| formula | symmetry | case | functional | remark | result |
|---|---|---|---|---|---|
| Y4P3S | I4/mmm | - | r²SCAN | - | calculated band gap 0.00 eV |
| Rb2Cd2O3 | P21/c | - | r²SCAN | - | formation energy -1.26 eV/atom |
| LaIr4B4 (lanthanum iridium boride) | P42/n | (100) facet | RPBE | on (100), next to Ir and La | dissociative chemisorption energy of H2 with fragments on neighbouring sites at the RPBE level -0.59 eV |
| Cu2MgSnTe4 (copper magnesium tin telluride) | I-42m | temperature: 300, mass of: Mg, mass: 65.4 | Boltzmann equation in PET-MAD, on a structure that the potential relaxed and DFT didn't, with Mg's mass set to 65.4 | - | orientationally averaged κ_ph at T = 300 K from the BTE with a machine-learned force field and an artificial mass for one element 6.63 W/(m·K); phonon thermal conductivity κ_ph in the best heat-conducting direction at 300 K with the mass of one atomic species altered (Boltzmann transport, machine learning interatomic potential) 6.98 W/(m·K); lattice thermal conductivity along the least conductive direction at 300 K (BTE, machine-learned potential, atomic mass of one element changed) 5.94 W/(m·K); ratio of maximum to minimum directional lattice thermal conductivity at 300 K from the Boltzmann transport equation with a machine learning potential and a modified atomic mass for one element 1.18; directionally averaged lattice thermal conductivity of the isotopically pure crystal at 300 K from the Boltzmann transport equation using a machine-learned interatomic potential, with a modified mass for one element 6.77 W/(m·K); mean frequency-normalised phonon broadening at 300 K from Boltzmann transport using an ML force field with one element's atomic mass artificially changed 1.28 % |
| ZrBe8Sn7As16 (zirconium beryllium tin arsenide) | I-4 | - | r2SCANh | - | formation energy -0.28 eV/atom |
| Na3BiO4 (sodium bismuth oxide) | P2/c | - | r²SCAN | - | modulus of elasticity in shear 46 GPa; elastic modulus 113 GPa |
| Ti3Pd2 intermetallic | P4/mmm | - | r²SCAN | - | bulk modulus K 152 GPa |
| MgSn2O3 | Pnma | - | DD-RSH-CAM with spin-orbit coupling | - | calculated band gap 1.87 eV |